r²SCAN+rVV10 shifted to the HSE06 gap predicts that C30H48O2 (#2) has a refractive index at long wavelengths of 1.70, an electronic permittivity of 2.89, a refractive index at 589 nm of 1.74, a birefringence at long wavelengths of 0.190, a birefringence at 589 nm of 0.230 and a Abbe number of 22. r²SCAN+U predicts that Rb2NaNpO4 (#10) has a magnetisation of 0.17 T. r²SCAN+rVV10 shifted to the HSE06 gap gives C8H20N14Ni (P-1) a refractive index at 589 nm (at 60° from a) of 1.64, a refractive index at 589 nm (at 27° from c) of 1.80 and a refractive index at 589 nm (at 33° from a) of 2.13. r²SCAN predicts that Li2PuF8 (#12) has an electron effective mass of 22.00 electron masses. r²SCAN+U gives LaTiF6 (Immm) an energy above hull of 99 meV/atom and a density of 3.11 g/cm³. r²SCAN+U predicts that Ac4Co3FeO12 (P-1) has an other spins edge below the valence band top of 0.28 eV and an other spins edge above the conduction band bottom of 0.99 eV. r²SCAN gives Sr2MgPd3Al4 (#115) a bulk modulus of 72 GPa. r²SCAN predicts that LaZn2Al2 (#139) has a shear modulus of 54.5 GPa, a Young's modulus of 134 GPa, a Poisson ratio of 0.22, a density of 5.44 g/cm³, a hydrostatic bulk modulus of 81.0 GPa and a universal anisotropy index of 0.59.